Simulation summary

solid Ni(thd)2(tmeda), molecular crystal, space group P21/c, Z = 4 in the primitive cell
functional: rev-vdW-DF2
average nickel–oxygen bond length: 2.010 angstrom
average nickel–nitrogen bond length: 2.174 angstrom
closest approach of hydrogen atoms in different molecules: 2.21 angstrom
shortest intermolecular d(C···H): 2.85 angstrom
closest approach of carbon atoms in different molecules: 3.50 angstrom